Computed values

Q: What does DFT (r2SCAN) give for Sc4AsSe2S (space group P2/m)?
A: The Bader volume averaged over Sc sites is 11.2 Å³, the Bader volume averaged over As sites is 29.1 Å³, the Bader volume averaged over Se sites is 29.3 Å³ and the Bader volume averaged over S sites is 25.6 Å³.

Q: What does DFT (r2SCAN) give for Mg2Ag2Zn5Al (space group P4/mbm)?
A: The Bader volume averaged over Mg sites is 6.6 Å³, the Bader volume averaged over Ag sites is 22.9 Å³, the Bader volume averaged over Zn sites is 18.6 Å³ and the Bader volume averaged over Al sites is 16.2 Å³.